Simulation summary

Within r2SCAN, MnMgAs (space group No. 129) is found to have a largest sphere-integrated spin magnetisation of 3.52 Bohr magnetons.

Within r2SCAN, SnGaMn (space group No. 139) is found to have a largest sphere-integrated spin magnetisation of 3.63 Bohr magnetons and an energy of the lowest competing magnetic order relative to the lowest altermagnetic order of -22 meV per magnetic atom.

Within r2SCAN, RuRb2F6 (space group No. 164) is found to have a largest sphere-integrated spin magnetisation of 1.18 Bohr magnetons.

Within r2SCAN, AuPdV3 (space group No. 107) is found to have a largest sphere-integrated spin magnetisation of 1.40 Bohr magnetons.

ThCr2Si2-type TlCo2Se2 (space group I4/mmm) was studied in r2SCAN, where its largest sphere-integrated spin magnetisation equals 2.01 Bohr magnetons. In the lab, TlCo2Se2 (I4/mmm) shows an ordered moment of 0.46 μB (for Co, incommensurate helical structure, moments in ab-plane, neutron diffraction).

UAl4 (space group Imma) was studied in r2SCAN, where its largest sphere-integrated spin magnetisation equals 2.38 Bohr magnetons.

Within r2SCAN, NpHgPb2O8 (space group No. 65) is found to have a largest sphere-integrated spin magnetisation of 1.00 Bohr magnetons.

Within r2SCAN+U, Np2KCsO7 (space group No. 123) is found to have a largest sphere-integrated spin magnetisation of 0.99 Bohr magnetons.